Simulation summary

Crystal	System	Functional	Remark	log10 of the equilibrium fractional coverage of the molecular (non-dissociated) precursor state at 250 °C, ignoring its reactions
amorphous SiO2 with 4.1 OH per nm²	RuO4 adsorbed on a full inhibitor layer of trimethoxy(phenyl)silane (bound by SiPh(OMe)3 + H* → SiC8H11O2* + CH4O; 2.1 per nm²), less one molecule per cell,, 1.45 nm² cell, gas at 10 Pa	transition-state theory on optB88-vdW//r2SCAN+rVV10	not checked against measurements; one patch of a glass that a learned potential made; the reference layer relaxed to a lower form; the slab has a lower form; with estimated vibrations	-5.7
surface product of MoO2Br2 + N-H* → N-MoO2Br* + HBr on a-Si3N4 with 4.3 NH2 and 4.3 NH sites per square nanometer	H2 adsorbed, 10 Pa gas pressure, 1.16 nm² cell	transition-state theory on HSE06-D3(BJ)//r2SCAN+rVV10	not checked against measurements; one patch of a glass that a learned potential made; the precursor's own reaction is doubtful; the slab has a lower form	-7.2